compound & symmetry & functional & remark & net spin moment [μB per atom] \\
\hline
Mg$_3$N$_4$W & Cm, #8 & HSE06 & - & 0.00 \\
CaCu$_2$O$_3$ & Pmmn, #59 & r2SCAN+U+rVV10 & - & 0.00 \\
Ba$_2$S$_2$Se$_2$Zr & I4/mmm, #139 & HSE06 & - & 0.00 \\
CuMg & Pm$\bar{3}$m, #221 & r2SCAN & - & 0.00 \\
O$_4$PbZn$_2$ & P4$_1$22, #91 & r2SCAN+rVV10 & - & 0.00 \\
CoGaSc$_2$ & Amm2, #38 & r2SCAN & the magnetic order is undecided & 0.16 \\
1T-TiTe2 & P-3m1 & r2SCAN+rVV10 & - & 0.00 \\
B$_2$Cu$_2$I$_2$O$_3$ & C2, #5 & r2SCAN & - & 0.00 \\
MnSb$_5$Zr$_{10}$ & I422, #97 & r2SCAN & - & 0.00 \\
ErNi2Al & P63/mmc & r2SCAN & 4f moments left out & 0.00 \\
S$_4$Sc$_2$Sn & P2/m, #10 & r2SCAN & - & 0.00 \\
GdLiMg$_2$Mo$_6$O$_{16}$ & P3m1, #156 & r2SCANh & the magnetic order is undecided & 0.27 \\
Sc4Zr2Ti3Al19 & Pmmm & r2SCAN & the magnetic order is undecided & 0.03 \\
Co12Zn3InN3 & P4mm & r2SCAN & the magnetic order is undecided & 0.00 \\
Se$_5$Sn$_2$Sr & Cmcm, #63 & r2SCAN+rVV10 & - & 0.00 \\
CaCO$_3$·H$_2$O & Cmcm, #63 & r2SCAN+rVV10 & - & 0.00 \\